DFT results

According to r2SCAN, N9 Nb8 Re1 in Cm, #8 (middle pair) (remark: doubtful: the cell, or its vacuum, may be too small for this result) has a pair binding energy (negative = bound) of 0.486 eV. According to HSE06, Bi1 Hf9 Si5 in Amm2, #38 (middle pair) (remark: doubtful: it includes the strain energy of another functional's geometry) has a pair binding energy (negative = bound) of -0.253 eV.